rev-vdW-DF2//r²SCAN+rVV10 predicts that the ligand transfer F* + Zn(CH3)2 → CH3* + ZnF(CH3), which hands CH3 to a top La atom (originally bonded to 9 F) on (0001) LaF3 surface (1.33 nm² cell) (remark: r2SCAN+rVV10 missed its lab check on barriers; a lower path may exist) has an intrinsic activation energy (relative to the adsorbed reactant) of 1.86 eV, a transition-state energy relative to the separated reactants of 1.40 eV and a backward barrier from the adsorbed product state of 0.23 eV.
r²SCAN+rVV10 gives the ligand transfer F* + SiHCl(CH3)2 → H* + SiFCl(CH3)2, which hands H to a top Hf atom (originally bonded to 5 F and 3 O) on F-covered monoclinic HfO2(-111), 18.3 F atoms/nm² (1.31 nm² cell) (remark: the starting site has a lower form; the surface is metastable, as it has a lower form) an interatomic H-Hf distance in the activated complex (bond made by the reaction) of 1.87 angstrom, an interatomic Si-F distance in the activated complex (bond made by the reaction) of 1.76 angstrom, a silicon-hydrogen distance in the transition-state geometry, for the bond that breaks of 1.89 angstrom, a fluorine-hafnium distance in the transition-state geometry, for the bond that breaks of 2.15 angstrom and a lower-bound estimate of the imaginary harmonic frequency at the transition state of 58 cm⁻¹.
r2SCAN meta-GGA predicts that an H atom (of a hydroxyl; nearest O at 0.983 and 1.86 Å; its O has Ga at 1.97 Å (which has 4 O), Ga at 1.97 Å (5 O)) at interstitial H (charge +1; as a hydroxyl; nearest metals Ga at 2.4 Å, Ga at 2.4 Å, Ga at 2.7 Å, In at 3.1 Å and Ga at 3.1 Å) in non-crystalline In–Ga–Zn oxide with [In]:[Ga]:[Zn] = 1:4:1 (remark: such values missed their lab check, which had only other elements; a learned potential made the glass) has a ²H quadrupole coupling constant C_Q of 0.238 MHz and an asymmetry parameter of the nuclear quadrupole interaction of 0.14.
LAK on r²SCAN geometries predicts that an O atom (neighbours In at 2.09 Å (which has 6 O), In at 2.09 Å (6 O), In at 2.11 Å (5 O); 3.87 Å from the defect) at an O vacancy holding one H (charge -1; as H on metal; the missing O was bonded to 3 In; nearest metals In at 1.7 Å, In at 1.9 Å, In at 2.2 Å, In at 3.3 Å and In at 3.7 Å) in amorphous-phase In2O3 (remark: such values missed their lab check; a learned potential made the glass; the structure isn't a minimum in HSE06; it may ionize in a larger cell; metals trap two of the electrons, and in HSE06 such forms are almost never as stable as charge +1; the sign means little, as η is near 1) has a ¹⁷O quadrupolar coupling constant C_Q of -1.44 MHz and an asymmetry parameter of the nuclear quadrupole interaction of 0.94.